DFT results

At the PET-MAD-S 1.6 (machine-learned potential) level, CdHg<sub>3</sub>ZnSe<sub>5</sub> [No. 44] shows a cell volume per atom of 28.1 Å^3/atom.
At the PBEsol level, Ca2C2At [C2/c] shows a cell volume per atom of 22.4 Å^3/atom.
According to PBEsol, MoW<sub>2</sub>Pt<sub>12</sub> [No. 87] has a cell volume per atom of 15.0 Å^3/atom.
At the PBEsol level, CrIr<sub>3</sub>Ru<sub>2</sub> [No. 38] shows a cell volume per atom of 13.3 Å^3/atom.